compound & symmetry & case & method & remark & result \\
\hline
aluminium arsenide & F-43m & Cd_Al at the (110) APB, after a lateral shift from the ideal structure, charge state -1 & r2SCAN & - & shortest interatomic distance from Cd at the site adjacent to the fault plane (closest site) 2.511 Å; distance between Cd and its closest neighboring atom, far from the fault 2.593 Å \\
InGaZnO4 in a low-density amorphous state at 5.53 g/cm³ & - & In atom (with a share of the trapped electrons; neighbours O at 2.18, 2.18, 2.22, 2.28 and 2.46 Å; nearest metal Zn at 2.89 Å; 3.85 Å from the defect) at interstitial H (charge -1; as a hydroxyl; nearest metals Ga at 2.3 Å, Zn at 2.4 Å, Zn at 2.7 Å, Ga at 2.8 Å and In at 2.9 Å) & r2SCAN ΔSCF & not checked against measurements; a learned potential made the glass; metals trap two of the electrons, and in HSE06 such forms are almost never as stable as charge +1; without the cell's charged background, about 0.2 eV higher per unit of positive charge & E_B(In 3d) − ⟨E_B(In 3d, defect-free film)⟩ -0.19 eV \\
Mo segregated at the Σ5 (310)[001] symmetric tilt grain boundary in fcc Cu & - & one solute per 0.81 nm² of boundary area & RPBE & only its sign in r2SCAN was checked against measurements & ΔW_sep per solute atom (Rice-Wang), solute at the most stable site of either fracture surface, negative for embrittlement 0.18 eV \\
Ni(EtCp) adsorbed on Ni-terminated δ-Ni2Si(100) (axes b < a < c) & - & - & RPBE//rev-vdW-DF2 & the same calculation in rev-vdW-DF2 missed its lab check & E_f [reference phases: Ni(s), CH4(g), H2(g)] 7.31 eV \\
reaction of HfF4 with HCl to form HfClF3 and HF in the gas phase & - & - & PBE0-D3(BJ)//ωB97X-D3(BJ) & the same calculation in ωB97M-V missed its lab check on activation energies; the saddle lies below the separated products & Δ‡H at 298 K (singlet PES, referenced to separated reactants) 3.8 kJ mol⁻¹ \\
gas-phase protolysis Si(CH3)3(N(CH3)2) + HCl → SiCl(CH3)3 + HN(CH3)2 & - & - & r2SCAN-D4//ωB97X-D3(BJ) & the same calculation in ωB97M-V missed its lab check on activation energies & Δ‡H at 298 K (singlet PES, referenced to separated reactants) 5.9 kJ mol⁻¹ \\
MgCl2 (10-14) surface & - & reaction Mg(PMe3)* + PMe3(g) → Mg(PMe3)2* at a top Mg atom (originally bonded to 5 Cl), 1.56 nm² surface cell & ωB97M-V//r2SCAN+rVV10 & not checked against measurements; a state may be metastable & ligand-uptake reaction energy -0.28 eV \\
amorphous SiO2 with 4.1 OH per nm² & - & reaction OH* + MeSH → SMe* + H2O (MeSH = methanethiol), 1.45 nm² cell & HSE06-D3(BJ)//r2SCAN+rVV10 & r2SCAN+rVV10 missed its lab check on barriers; one patch of a glass that a learned potential made; the reference surface relaxed to a lower form; the slab has a lower form & transition-state energy referenced to the reactants at infinite separation 1.10 eV \\
gaseous Pt(CO)3(PH3) & - & name: tricarbonyl(phosphine)platinum & ωB97M-V//ωB97X-D3(BJ) & - & energy change of the cation on relaxation from the neutral geometry -0.81 eV \\
the aqueous cleavage of the Si-O bond of Si(OSi(OH)3)F2-OSi(OH)3 (a cluster model of SiO2) by F⁻ & - & 3 further explicit waters, etchant at 1 mol/L, an alternative to the lowest path found, associative path & r2SCAN-D4/SMD//B3LYP-D4 & this method missed its lab check & ΔG‡ at 25 °C (maximum rise in G from the reactants or any prior minimum) 53.6 kJ mol⁻¹ \\
bare tungsten(110) & - & reaction Ta(NMe2)5 → Ta(NMe2)4* + NMe2* (Ta(NMe2)5 = pentakis(dimethylamido)tantalum) at a full inhibitor layer of aniline (bound by aniline → C6H6N* + ½ H2; 2.0 per nm²), less one molecule per cell,, 10 Pa gas pressure, 1.48 nm² cell & transition-state theory on optB88-vdW//r2SCAN+rVV10 & not checked against measurements; a lower path may exist; with estimated vibrations & Arrhenius activation energy of the reaction from the adsorbed state at 250 °C 0.84 eV; decadic logarithm of the rate coefficient in s⁻¹ for reaction out of the adsorbed state at 250 °C 1.5; log10 of the forward rate per site in s⁻¹ at 250 °C, ignoring the reverse reaction -2.4 \\
β-Si3N4(0001) termination carrying 6.0 NH2 + 6.0 NH per nm² & - & surface N atom (bonded to 2 H, and to S of the adsorbate; 1.5 Å above the adsorbate-free surface's top heavy atom) beside reacted atomic S (turned into H2NS (with NH2 from the slab, on Si)), adsorbate coverage of 0.67 per nm² & HSE06 ΔSCF on r2SCAN+rVV10 geometries & its lab check passed, but had no case like this; other products may be lower & N 1s XPS peak position on a binding-energy scale zeroed at the adsorbate-free surface's vacuum level and calibrated with one measured line 403.44 eV; N 1s CLS relative to the substrate component 3.00 eV \\
Cl atom elimination from CuCl2 upon gas-phase electron capture to leave the CuCl⁻ anion & - & - & ωB97M-V//ωB97X-D3(BJ) & not checked against measurements; the double hybrid and the other functionals disagree & reaction threshold energy from thermochemistry at 0 K 1.26 eV \\
substitutional Li on the Al site at the 180° domain wall lying in the (11-20) plane of wurtzite AlN & - & armchair polarity-inversion boundary, defect charge -2, one per 107 Å² of interface, migration without kinks or bulging & r2SCAN+rVV10 & not checked against measurements & clean-wall barrier for an equal wall area 2.042 eV \\
an isolated pair of neutral K and Hg atoms & - & lowest electronic state found, relative to the separate atoms & scalar-relativistic CCSD(T) & not checked against measurements & interatomic potential at 2.8 Å 0.470 eV; interatomic potential at 3 Å 0.217 eV; interatomic potential at 3.25 Å 0.058 eV \\
4H-SiC & P63mc & O on C's site next to a vacancy of Si, on the hexagonal site of C and the quasi-cubic site of Si, net spin 1 μB at charge -1 and 0 μB at charge -2 & DD-r2SCAN & such values missed their lab check & emission linewidth at 0 K for electron capture by the -1 charge state 0.43 eV; PL band width W(0 K) for hole capture by the -2 state 0.39 eV \\
a-HfO2 (6.7 OH/nm²) & - & Hf atom (bonded to 4 F, and to 3 O of the surface) of intact adsorbed HfF4, adsorbate coverage of 0.84 per nm² & PBEsol ΔSCF on r2SCAN+rVV10 geometries & its lab check passed, but had no case like this; one small patch, and a learned potential made the glass; less sure for a transition metal in a compound & Hf 4f7/2 CLS relative to the substrate component 1.34 eV \\
the gas-phase protolysis HfCl4 + HCOOH → Hf(HCOO)Cl3 + HCl & - & - & transition-state theory with Eckart tunneling on PBE0-D3(BJ)//ωB97X-D3(BJ) & the same calculation in ωB97M-V missed its lab check on rates & common logarithm of the high-pressure limiting rate coefficient in cm³ molecule⁻¹ s⁻¹ at 100 °C -15.7; common logarithm of the high-pressure limiting rate coefficient in cm³ molecule⁻¹ s⁻¹ at 200 °C -15.3; common logarithm of the high-pressure limiting rate coefficient in cm³ molecule⁻¹ s⁻¹ at 300 °C -14.9; common logarithm of the high-pressure limiting rate coefficient in cm³ molecule⁻¹ s⁻¹ at 400 °C -14.7 \\
fcc elemental thallium & - & geometry optimized at the r²SCAN level & HSE06 & the lattice has imaginary phonons at 295 K in one or more functionals & ballistic-limit conductance per cross-sectional area, current crossing the (001) plane 0.925 ×10¹⁵ S/m²; ballistic-limit conductance per cross-sectional area, current crossing the (110) plane 0.893 ×10¹⁵ S/m²; ballistic-limit conductance per cross-sectional area, current crossing the (111) plane 0.945 ×10¹⁵ S/m² \\
O vacancy near the amorphous HfO2/amorphous InGaZnO4 interface & - & 1.1 Å into the amorphous HfO2 from interface 1, total charge +1, reaction: H in the O vacancy → the vacancy + H on a nearby anion & r2SCAN + harmonic transition-state theory & one path at one site in one model; may include a change elsewhere in the stack; only H's modes are counted; no tunnelling; not checked against measurements & forward H/D kinetic isotope effect at 125 °C 1.6; forward H/D kinetic isotope effect at 400 °C 1.5 \\
Si2H6 on Si-terminated tetragonal MoSi2(112) with 19.4 preadsorbed Mo atoms per nm² & - & surface cell area 1.24 nm² & rev-vdW-DF2 & this method missed its lab check on clean surfaces; the surface itself rearranges; the layer rearranges into a lower form than its reference; an adsorbed state may be short-lived; it may split as it lands & adsorption energy E_ads (negative = bound) -3.32 eV \\
gaseous NbCl5(PH3) & - & name: pentachloro(phosphine)niobium & binary-encounter-Bethe (BEB) theory on Hartree-Fock orbitals with an ωB97M-V threshold & not checked against measurements; Hartree-Fock's electronic state may differ from DFT's & maximum total EI cross section 23.0 Å²; electron energy at the ionization cross section maximum 71 eV \\
gaseous MgCpH & - & name: (cyclopentadienyl)hydridomagnesium & binary-encounter-Bethe (BEB) theory on Hartree-Fock orbitals with an ωB97M-V threshold & not checked against measurements & total electron ionization cross section at 10 eV 0.380 Å²; total electron ionization cross section at 12 eV 1.50 Å²; total electron ionization cross section at 15 eV 3.09 Å²; total electron ionization cross section at 20 eV 6.05 Å²; total electron ionization cross section at 30 eV 10.2 Å²; total electron ionization cross section at 50 eV 13.2 Å² \\
splitting of surface-bound Si2Cl6 into 2 surface-bound SiCl3 fragments on silicon-terminated NbSi2(10-12) & - & - & r2SCAN+rVV10//rev-vdW-DF2 & not checked against measurements & surface reaction energy ΔE, each adsorbate in its own cell -1.13 eV \\